| Compound | Symmetry | Case | Theory | Remark | Highest-frequency Γ mode without LO–TO splitting [cm⁻¹] |
|---|---|---|---|---|---|
| LiZrSe2 | P-3m1 | +0.75% uniaxial strain along [0001] | r2SCAN | without LO-TO splitting | 314 |
| orthorhombic As1 Nb1 P1 Ta1 | Pmm2 | - | r2SCAN | without LO-TO splitting | 384 |
| orthorhombic Pt1 Te2 | Pnnm | - | PET-OMat-S (machine-learned potential) | without LO-TO splitting | 155 |
| TaB2 | R-3m | - | r2SCAN | without LO-TO splitting | 724 |
| Na2YBiO4 | P2/m | - | SevenNet-l3i5 (machine-learned potential) | without LO-TO splitting | 467 |
| orthorhombic Hf6 Se3 Te1 | Amm2 | - | r²SCAN+D3(BJ) | without LO-TO splitting | 211 |
| tetragonal Nb1 Ni2 Ru4 Ta1 | I4/mmm | - | PBEsol | without LO-TO splitting | 255 |
| orthorhombic Al2 In2 N1 P3 | Amm2 | - | PET-OMAD-S (machine-learned potential) | without LO-TO splitting | 586 |